Calculated properties

low-density non-crystalline InGaZnO4 (mass density 5.24 g/cm³), O atom (bonded to 2 In and 1 Zn at 1.90 to 2.09 Å), quenched, defect-free, sample ID 5
functional: LAK on r2SCAN geometries
remark: such values missed their lab check; a learned potential made the glass
C_Q(¹⁷O): 4.10 MHz